Computed values

SiGe [P3m1]; Tersoff (force field); bulk modulus B_0 86 GPa
ordered Si0.625Ge0.375 [P-43m], at 1.5 GPa; PBE+D2 (remark: without LO-TO splitting); highest optical phonon frequency at Γ 489 cm⁻¹
ordered Ti0.5Zr0.5O2 [R-3m], at 3 GPa; DFT (PBEsol); a 3.496 Å; lattice parameter c 16.73 Å; density ρ 5.713 g cm⁻³; average nearest-neighbor distance 2.080 Å; d_min(Ti–first shell) 2.036 Å; longest center-to-vertex distance in the Ti coordination polyhedron 2.110 Å; vs lab value: Ti0.5Zr0.5O2 (orthorhombic, Pbcn) at ambient pressure: density 5.15 g/cm³ (theoretical density from unit cell)
ordered Cd0.5Zn0.5S [F-43m]; DFT-LDA; formation energy from the elements -0.77 eV/atom
ordered In0.5Ga0.5Te, freestanding sheet; DFT-LDA (remark: doubtful); EA 4.14 eV
LiSrAlF6 [P312]; PET-MAD-S 1.6 (machine-learned potential); average volume per atom 12.7 Å³/atom
Al6AsSb5 [Cm]; DFT (r2SCAN); average volume per atom 28.4 Å³/atom
PbSrHf2O6 [Fm-3m]; DFT (PBEsol); conduction-band effective mass 0.36 m₀